DFT results

At the r2SCAN meta-GGA level, TaNbP2 (Cm) shows an energy of formation of -1.07 eV per atom. According to GFN1-xTB (tight binding), GeCSi10 (Cm) has a bulk modulus of 87 GPa. According to DFT-LDA, the (110) surface of AgInTe2 (I-42d) (4.5 Å film) has a mean distance to the nearest neighbour of 2.683 Å, a distance between the film's outermost nuclei of 3.213 Å and a shortest distance between two atoms of 2.645 Å. According to DFT (PBE), the (100) surface of GaSb (I-4m2) (8.3 Å film) has a work function of 4.47 eV. Experimentally, GaSb (F-43m) has a work function of 4 eV (single crystal, (100) face, p-type).